binary-encounter-Bethe (BEB) theory on Hartree-Fock orbitals with an ωB97M-V threshold run on gaseous SiCl(NCO), name: chloro(isocyanato)silicon (remark: not checked against measurements) finished: total ionization cross section at an incident electron energy of 70 eV = 9.83 Å², total ionization cross section at an incident electron energy of 100 eV = 9.65 Å², total ionization cross section at an incident electron energy of 200 eV = 7.75 Å², total ionization cross section at an incident electron energy of 500 eV = 4.59 Å², total ionization cross section at an incident electron energy of 1000 eV = 2.79 Å²
binary-encounter-Bethe (BEB) theory on Hartree-Fock orbitals with an ωB97M-V threshold run on gaseous InMe3(thf), name: trimethyl(tetrahydrofuran)indium (remark: not checked against measurements) finished: total ionization cross section at an incident electron energy of 70 eV = 24.6 Å², total ionization cross section at an incident electron energy of 100 eV = 24.1 Å², total ionization cross section at an incident electron energy of 200 eV = 19.4 Å², total ionization cross section at an incident electron energy of 500 eV = 11.6 Å², total ionization cross section at an incident electron energy of 1000 eV = 7.09 Å²
binary-encounter-Bethe (BEB) theory on Hartree-Fock orbitals with an ωB97M-V threshold run on gaseous InH2(OSiMe3), name: dihydrido(trimethylsiloxo)indium (remark: not checked against measurements) finished: total ionization cross section at an incident electron energy of 70 eV = 18.1 Å², total ionization cross section at an incident electron energy of 100 eV = 17.7 Å², total ionization cross section at an incident electron energy of 200 eV = 14.2 Å², total ionization cross section at an incident electron energy of 500 eV = 8.45 Å², total ionization cross section at an incident electron energy of 1000 eV = 5.17 Å²
binary-encounter-Bethe (BEB) theory on Hartree-Fock orbitals with an ωB97M-V threshold run on gaseous MoF2, name: molybdenum difluoride (remark: not checked against measurements; Hartree-Fock's electronic state may differ from DFT's) finished: total ionization cross section at an incident electron energy of 70 eV = 6.14 Å², total ionization cross section at an incident electron energy of 100 eV = 6.38 Å², total ionization cross section at an incident electron energy of 200 eV = 5.64 Å², total ionization cross section at an incident electron energy of 500 eV = 3.63 Å², total ionization cross section at an incident electron energy of 1000 eV = 2.29 Å²
binary-encounter-Bethe (BEB) theory on Hartree-Fock orbitals with an ωB97M-V threshold run on gaseous CoCl(CO)2, name: dicarbonylchlorocobalt (remark: not checked against measurements; Hartree-Fock's electronic state may differ from DFT's) finished: total ionization cross section at an incident electron energy of 70 eV = 10.4 Å², total ionization cross section at an incident electron energy of 100 eV = 10.6 Å², total ionization cross section at an incident electron energy of 200 eV = 9.16 Å², total ionization cross section at an incident electron energy of 500 eV = 5.86 Å², total ionization cross section at an incident electron energy of 1000 eV = 3.70 Å²
binary-encounter-Bethe (BEB) theory on Hartree-Fock orbitals with an ωB97M-V threshold run on gaseous Zn(iPr)2, name: diisopropylzinc (remark: not checked against measurements) finished: total ionization cross section at an incident electron energy of 70 eV = 19.4 Å², total ionization cross section at an incident electron energy of 100 eV = 18.9 Å², total ionization cross section at an incident electron energy of 200 eV = 15.3 Å², total ionization cross section at an incident electron energy of 500 eV = 9.23 Å², total ionization cross section at an incident electron energy of 1000 eV = 5.71 Å²
binary-encounter-Bethe (BEB) theory on Hartree-Fock orbitals with an ωB97M-V threshold run on gaseous MoF(OH), name: fluoro(hydroxo)molybdenum (remark: not checked against measurements; Hartree-Fock's electronic state may differ from DFT's) finished: total ionization cross section at an incident electron energy of 70 eV = 7.25 Å², total ionization cross section at an incident electron energy of 100 eV = 7.39 Å², total ionization cross section at an incident electron energy of 200 eV = 6.34 Å², total ionization cross section at an incident electron energy of 500 eV = 3.99 Å², total ionization cross section at an incident electron energy of 1000 eV = 2.49 Å²
binary-encounter-Bethe (BEB) theory on Hartree-Fock orbitals with an ωB97M-V threshold run on gaseous ZnMe(CH2SiMe3), name: methyl(trimethylsilylmethyl)zinc (remark: not checked against measurements) finished: total ionization cross section at an incident electron energy of 70 eV = 20.5 Å², total ionization cross section at an incident electron energy of 100 eV = 19.9 Å², total ionization cross section at an incident electron energy of 200 eV = 15.8 Å², total ionization cross section at an incident electron energy of 500 eV = 9.44 Å², total ionization cross section at an incident electron energy of 1000 eV = 5.81 Å²
binary-encounter-Bethe (BEB) theory on Hartree-Fock orbitals with an ωB97M-V threshold run on gaseous Ti(OMe)4, name: tetramethoxotitanium (remark: not checked against measurements; Hartree-Fock's electronic state may differ from DFT's) finished: total ionization cross section at an incident electron energy of 70 eV = 19.9 Å², total ionization cross section at an incident electron energy of 100 eV = 20.1 Å², total ionization cross section at an incident electron energy of 200 eV = 16.8 Å², total ionization cross section at an incident electron energy of 500 eV = 10.3 Å², total ionization cross section at an incident electron energy of 1000 eV = 6.34 Å²
binary-encounter-Bethe (BEB) theory on Hartree-Fock orbitals with an ωB97M-V threshold run on gaseous SiCpF2, name: (cyclopentadienyl)difluorosilicon (remark: not checked against measurements) finished: total ionization cross section at an incident electron energy of 70 eV = 14.4 Å², total ionization cross section at an incident electron energy of 100 eV = 14.4 Å², total ionization cross section at an incident electron energy of 200 eV = 11.8 Å², total ionization cross section at an incident electron energy of 500 eV = 7.16 Å², total ionization cross section at an incident electron energy of 1000 eV = 4.40 Å²
binary-encounter-Bethe (BEB) theory on Hartree-Fock orbitals with an ωB97M-V threshold run on gaseous Zn(vinyl)2, name: divinylzinc (remark: not checked against measurements) finished: total ionization cross section at an incident electron energy of 70 eV = 12.6 Å², total ionization cross section at an incident electron energy of 100 eV = 12.3 Å², total ionization cross section at an incident electron energy of 200 eV = 9.99 Å², total ionization cross section at an incident electron energy of 500 eV = 6.13 Å², total ionization cross section at an incident electron energy of 1000 eV = 3.83 Å²
binary-encounter-Bethe (BEB) theory on Hartree-Fock orbitals with an ωB97M-V threshold run on gaseous GaCl(NMe2)2, name: chlorobis(dimethylamido)gallium (remark: not checked against measurements) finished: total ionization cross section at an incident electron energy of 70 eV = 20.8 Å², total ionization cross section at an incident electron energy of 100 eV = 20.4 Å², total ionization cross section at an incident electron energy of 200 eV = 16.4 Å², total ionization cross section at an incident electron energy of 500 eV = 9.88 Å², total ionization cross section at an incident electron energy of 1000 eV = 6.08 Å²